First-principles data

## PdAuIn3 (P2/c), 2 + 2 superlattice
r2SCAN meta-GGA results
V/N: 21 A^3/atom

## In2SeS (P4/nmm), 2 + 2 superlattice
DFT (PBEsol) results
V/N: 23 A^3/atom